DFT-PBEsol run on Re3Cr2 in P4/mmm finished: formation energy per atom = 0.10 eV/atom
optB88-vdW run on monoclinic niobium ditelluride (remark: doubtful: it includes the strain energy of another functional's geometry) finished: formation energy per atom = -0.42 eV/atom
PET-OMat-S (machine-learned potential) run on Hf3SnS5Se3 in P3m1 (remark: doubtful: it includes the strain energy of another functional's geometry) finished: formation energy per atom = -1.22 eV/atom
DFT-r2SCAN run on CrAl2 in Pnma, magnetic ordering: ferromagnetic finished: formation energy per atom = -0.11 eV/atom
vdW-DF2 run on Zr2PtIr3Si4 in P-4m2 finished: formation energy per atom = -0.66 eV/atom
vdW-DF-C09 run on TiRu2Pt in P4/mmm (remark: doubtful: it includes the strain energy of another functional's geometry) finished: formation energy per atom = -0.50 eV/atom
DFT-PBEsol run on CuAl3P2S2 in P-4m2 finished: formation energy per atom = -0.69 eV/atom
r2SCAN+rVV10+SOC run on Ti4Ta4TeSe3 in I4mm finished: formation energy per atom = -0.77 eV/atom
DFT-r2SCAN run on Ca5Au4In in P4/mmm finished: formation energy per atom = -0.77 eV/atom
MACE-MPA-0 (machine-learned potential) run on In2Ge3S3Te3 in R3m (remark: doubtful: it includes the strain energy of another functional's geometry) finished: formation energy per atom = -0.21 eV/atom
DFT-PBEsol run on NaNbO2 in P-6m2 finished: formation energy per atom = -2.28 eV/atom
RPA@r2SCAN run on PbZrN2 in R-3m finished: formation energy per atom = -0.67 eV/atom
DFT-PBEsol run on MnCr6Al5 in Cmmm (remark: doubtful) finished: formation energy per atom = 0.05 eV/atom
DFT-HSE06 run on Ni4Ga3Ge in R3 (remark: doubtful: it includes the strain energy of another functional's geometry) finished: formation energy per atom = -0.44 eV/atom
r2SCAN+SOC run on Ta4Si3P in R-3m (remark: doubtful: it includes the strain energy of another functional's geometry) finished: formation energy per atom = -0.16 eV/atom
DFT-HSE06 run on Ta2PtSi2 in Immm (remark: doubtful: it includes the strain energy of another functional's geometry) finished: formation energy per atom = -0.74 eV/atom
MACE-MPA-0 (machine-learned potential) run on MnPd4Ag in P-1 finished: formation energy per atom = -0.15 eV/atom
r2SCAN+rVV10 run on Mn6Si in R-3m (remark: doubtful: the run may have ended in a false, metastable or unconverged electronic or spin state) finished: formation energy per atom = 0.05 eV/atom
DFT-r2SCAN run on double perovskite Ba2MgMoO6 (remark: doubtful: it includes the strain energy of another functional's geometry) finished: formation energy per atom = -2.94 eV/atom
SevenNet-0 (machine-learned potential) run on Ag2PbTe3 in Cmc21 finished: formation energy per atom = -0.11 eV/atom
DFT-r2SCAN run on Zr3Se in Cmcm finished: formation energy per atom = -0.81 eV/atom
AM05 run on Ti4RuRh in P4/mmm finished: formation energy per atom = -0.58 eV/atom
DFT-PBEsol run on Ni6Mn5Fe in C2/m (remark: doubtful) finished: formation energy per atom = 0.04 eV/atom
DFT-PBEsol run on Ni3AuIn2 in P6/mmm finished: formation energy per atom = -0.05 eV/atom